{"formula": "Hf2TiN3", "sg": "Immm", "case": "Ta substituting for Hf, 10% Ta", "xc": "GGA-PBEsol", "density of states within about 0.4 eV of the Fermi level [states/eV per atom]": 0.388}
{"formula": "Zr2FeB2", "sg": "P4/mbm", "case": "C substituting for B, 12.5% C", "xc": "GGA-PBE", "density of states within about 0.4 eV of the Fermi level [states/eV per atom]": 0.444, "spin polarisation near the Fermi level [%]": 15.86, "net spin moment of the cell [μB]": 1.197, "largest spin moment on one atom [μB]": 0.514}
{"formula": "Li2AuCd", "sg": "Fm-3m", "case": "neutral Cd-on-Au antisite, 32-atom cell", "xc": "PBE+D3(BJ)", "density of states within about 0.4 eV of the Fermi level [states/eV per atom]": 0.272}
{"formula": "RbCu4S3", "sg": "P4/mmm, No. 123", "case": "tellurium incorporated on the sulfur sublattice (Te_S) (8-fold site), sublattice concentration 1/12", "xc": "GGA-PBEsol", "remark": "doubtful", "density of states within about 0.4 eV of the Fermi level [states/eV per atom]": 0.391}
{"formula": "LiCdC12", "sg": "P6/mmm, No. 191", "case": "indium incorporated on the cadmium sublattice (In_Cd), sublattice concentration 1/4", "xc": "GGA-PBEsol", "density of states within about 0.4 eV of the Fermi level [states/eV per atom]": 0.176}
{"formula": "ZrSnSe4", "sg": "P2/m", "case": "P substituting for Se (next to 2 Sn and 1 Zr), 1 in 16", "xc": "PBE+D3(BJ)", "density of states within about 0.4 eV of the Fermi level [states/eV per atom]": 0.286}
{"formula": "orthorhombic platinum silicide", "sg": "Pnma, No. 62", "case": "neutral oxygen at an interstitial site (O_i), 32-atom supercell", "xc": "r²SCAN", "density of states within about 0.4 eV of the Fermi level [states/eV per atom]": 0.197}
{"formula": "Li2CdPb", "sg": "Fm-3m", "case": "Al substituting for Cd, 1 in 8", "xc": "r²SCAN", "remark": "doubtful", "density of states within about 0.4 eV of the Fermi level [states/eV per atom]": 0.254}
{"formula": "ZrCo6Ge6", "sg": "P-31m, No. 162", "case": "bismuth incorporated on the germanium sublattice (Bi_Ge) (site 3 of 3), sublattice concentration 1/18", "xc": "r²SCAN", "density of states within about 0.4 eV of the Fermi level [states/eV per atom]": 0.589}
{"formula": "MoPt2Si3", "sg": "Pmc21", "xc": "GGA-PBEsol", "density of states within about 0.4 eV of the Fermi level [states/eV per atom]": 0.205}
{"formula": "CaPd2As2", "sg": "P4/mmm, No. 123", "xc": "DFT-LDA", "density of states within about 0.4 eV of the Fermi level [states/eV per atom]": 0.441}
{"formula": "Re3Ir", "sg": "I4/mmm", "xc": "GGA-PBEsol", "density of states within about 0.4 eV of the Fermi level [states/eV per atom]": 0.764}
{"formula": "SnGe", "sg": "F-43m", "xc": "DFT-LDA", "remark": "doubtful", "density of states within about 0.4 eV of the Fermi level [states/eV per atom]": 0.068}
{"formula": "ZrCd2", "sg": "Fd-3m, No. 227", "case": "gold incorporated on the cadmium sublattice (Au_Cd), sublattice concentration 1/16", "xc": "DFT-LDA", "remark": "doubtful", "density of states within about 0.4 eV of the Fermi level [states/eV per atom]": 1.074}
{"formula": "AlB2-type yttrium diboride", "case": "neutral hydrogen at an interstitial site (H_i), 24-atom supercell", "xc": "GGA-PBEsol", "density of states within about 0.4 eV of the Fermi level [states/eV per atom]": 0.305}
{"formula": "BaCu3Ga4", "sg": "P4/mmm, No. 123", "case": "cobalt incorporated on the copper sublattice (Co_Cu) (8-fold site), dopant: Co, 8.33%", "xc": "GGA-PBE", "density of states within about 0.4 eV of the Fermi level [states/eV per atom]": 0.456}
{"formula": "SrCu2Sb2", "sg": "P4/nmm, No. 129", "case": "neutral copper-site vacancy (V_Cu) (4-fold site), 30-atom supercell", "xc": "GGA-PBEsol", "density of states within about 0.4 eV of the Fermi level [states/eV per atom]": 0.308}
{"formula": "Zr3Cu4Pb2", "sg": "P-62m, No. 189", "xc": "SCAN", "density of states within about 0.4 eV of the Fermi level [states/eV per atom]": 0.367}
{"formula": "Si3C2Ge", "sg": "I-4m2", "case": "N substituting for C, 1 in 10", "xc": "r²SCAN", "density of states within about 0.4 eV of the Fermi level [states/eV per atom]": 0.163}
{"formula": "NaYBi", "sg": "I4/mmm", "xc": "GGA-PBEsol", "density of states within about 0.4 eV of the Fermi level [states/eV per atom]": 0.460}
{"formula": "ordered Hf0.125Zr0.875N", "sg": "C2/m, No. 12", "case": "niobium incorporated on the zirconium sublattice (Nb_Zr) (site 2 of 4), sublattice concentration 1/14", "xc": "r²SCAN", "density of states within about 0.4 eV of the Fermi level [states/eV per atom]": 0.326}
{"formula": "TaSiC2", "sg": "P3m1, No. 156", "xc": "GGA-PBE", "density of states within about 0.4 eV of the Fermi level [states/eV per atom]": 0.285}
{"formula": "boron phosphide (BP)", "sg": "Fm-3m, No. 225", "xc": "GFN1-xTB (tight binding)", "density of states within about 0.4 eV of the Fermi level [states/eV per atom]": 0.329}
{"formula": "Li3Mg3Ag2", "sg": "Amm2", "xc": "GGA-PBE", "density of states within about 0.4 eV of the Fermi level [states/eV per atom]": 0.344}